DFT results

clean (111) surface of rhodium, surface Rh atom (bonded to 9 Rh, and to N of the adsorbate; 0.1 Å above the adsorbate-free surface's top heavy atom; one of 3 alike) beside the adsorbed product of the step N2H4 → NHNH2* + H* (N2H4 dissociates at a bond to H), θ = 1.01 nm⁻²
functional: RPBE ΔSCF on r²SCAN+rVV10 geometries
remark: the product may have lower forms
Rh 3d5/2 core-level binding energy relative to E$_F$ (calibrated against one experimental peak): 307.12 eV
Rh 3d5/2 core-level shift with respect to the substrate line: -0.10 eV